3C-silicon carbide, substitutional Zr impurity at the C site (Zr_C), net charge +2, off-centre Zr in the optimised geometry, akin to an interstitial with an adjacent vacancy | DFT-r2SCAN | on-site force constant of Zr (softest direction): 25.3 eV/Å² | on-site force constant of Zr (intermediate direction): 37.3 eV/Å² | on-site force constant of Zr (stiffest direction): 37.3 eV/Å²
zinc(II) oxide, substitutional Zr impurity at the Zn site (Zr_Zn), charge state +2 | DFT-HSE06 | on-site force constant of Zr (softest direction): 25.6 eV/Å² | on-site force constant of Zr (intermediate direction): 31.8 eV/Å² | on-site force constant of Zr (stiffest direction): 31.8 eV/Å²
monoclinic hafnium dioxide (space group #14), substitutional Zr impurity at the Hf site (Zr_Hf), charge-neutral | DFT-HSE06 | on-site force constant of Zr (softest direction): 23.2 eV/Å² | on-site force constant of Zr (intermediate direction): 24.9 eV/Å² | on-site force constant of Zr (stiffest direction): 25.3 eV/Å²
β-Ga2O3 (space group C2/m), Zr on Ga's site, octahedral Ga site, charge +1 | DFT-PBEsol | on-site force constant of Zr (softest direction): 18.0 eV/Å² | on-site force constant of Zr (intermediate direction): 23.3 eV/Å² | on-site force constant of Zr (stiffest direction): 27.9 eV/Å²
rutile SnO2 (space group P42/mnm), Zr on Sn's site, neutral | DFT-r2SCAN | on-site force constant of Zr (softest direction): 14.9 eV/Å² | on-site force constant of Zr (intermediate direction): 21.5 eV/Å² | on-site force constant of Zr (stiffest direction): 27.7 eV/Å²